r2SCAN gives intermetallic Y$_{4}$PdAg$_{2}$Ga (No. 166) a formation energy of -0.6 eV atom⁻¹.
r2SCAN+rVV10 predicts that C8H10O2 (P21/c) has a formation energy of -0.3 eV atom⁻¹.
r2SCAN predicts that MnNiCuGa (F-43m) has a formation energy of -0.2 eV atom⁻¹.
r2SCAN+rVV10 predicts that the cesium thallium palladium bromide CsTlPdBr$_{4}$ (No. 47) has a formation energy of -1.0 eV atom⁻¹.
r2SCAN+rVV10 gives Na3Bi (Fm-3m) a formation energy of -0.5 eV atom⁻¹. As measured, Na3Bi (P63/mmc) has a formation enthalpy of -190.5 kJ/mol, or -0.4936 eV/atom.
r2SCAN+rVV10 predicts that AtBr$_{4}$Cs (No. 15) has a formation energy of -0.9 eV atom⁻¹.
r2SCAN predicts that FLaSi (No. 63) has a formation energy of -2.4 eV atom⁻¹.
r2SCAN gives intermetallic Pd$_{2}$CuGa (No. 123) a formation energy of -0.5 eV atom⁻¹.
r2SCAN+rVV10 gives Tl2CeCu2Se4 (C2/m, #12) a formation energy of -0.9 eV atom⁻¹.
r2SCAN+U gives the cesium molybdenum fluoride Cs$_{4}$MoF$_{7}$ (No. 12) a formation energy of -2.9 eV atom⁻¹.
r2SCAN+rVV10 gives Rb2NiAs2 (Cmcm) a formation energy of -0.5 eV atom⁻¹.
r2SCAN gives Y3Rh5B2 (P4/mbm) a formation energy of -0.8 eV atom⁻¹.